Formula	Space group	Theory	Mean atomic volume [Å3/atom]
MgAu₂HfS₄	C2/c	HSEsol	21.9